Compound	Space group	System	Method	Remark	Result
Cs₂ReFBr₅ (100)	I4mm	14.9 Å film	HISS	not the ground state	magnetization M 0.33 Bohr magnetons per atom
BaVS₃ (barium vanadium trisulfide)	-	(110)-oriented film, about 11 Å thick	SOGGA	-	work function 3.36 eV
Mg₃Y₂Si₃N₈	Pm	neutral vacant Mg site (site 2 of 2), 32-atom cell	r²SCAN	-	mean outward relaxation of the nearest neighbours around the defect 0.278 Å; maximum atomic displacement in the host lattice 0.391 Å
La₂Cu₆P₃ (101̄0)	P6̄2m	18.5 Å film	PBEsol	-	γ_surf 1.03 J m⁻²